| Crystal | Symmetry | Case | Method | Remark | Mean electron effective mass [electron masses] | experiment |
|---|---|---|---|---|---|---|
| Mg2SiSe4 | Fd-3m, cubic | - | r2SCAN | - | 0.12 | - |
| Kr | P63/mmc, hexagonal | uniaxial strain ε = -1% along [1-100] | rVV10 | - | 0.42 | unstrained Kr (solid, Fm-3m): electron mass = 0.5 m_e (from Wannier series of methyl iodide impurity, impurity absorption spectra) |
| LaYAl2O6 | Pmma, orthorhombic | Pmma-ordered, unlike-pair fraction 67% | r2SCAN | - | 0.72 | - |
| C4H6N4O3Se2 | P-1, triclinic | (100) in-plane biaxial strain of -2.4%, no out-of-plane cell relaxation | r2SCAN+D3(BJ)-ATM | - | 3.00 | - |
| Mg2ZrPbO6 | R3, rhombohedral | (0001) plane strained biaxially by +3% | SCAN | - | 0.55 | - |
| CH4N2S | P21/c, monoclinic | at 4 GPa | LDA | doubtful | 1.42 | - |
| CsKZn2Sb2 | P-3m1, trigonal | - | HSE06 | - | 0.09 | - |
| MgPb3S2Se2 | R-3m | - | r2SCAN+rVV10 | - | 0.26 | - |
| AgC2N3 | Cmcm, orthorhombic | - | PBEsol | - | 0.39 | - |
| Mg3Al3Si2TaO14 | P321, trigonal | - | r2SCAN | doubtful | 3.48 | - |
| SnCl3F3Si | C2/m, monoclinic | - | r2SCAN+D3(BJ) | - | 0.94 | - |
| AlN | F-43m | - | HSE06 | - | 0.36 | - |